First-principles data

[PBEsol+DMFT] CrPt5 [Amm2], Ni substituting for Cr, 1 in 6: largest long-lived d-shell local moment in the paramagnetic state = 3.148 Bohr magnetons, largest instantaneous d-shell magnetic moment = 3.502 Bohr magnetons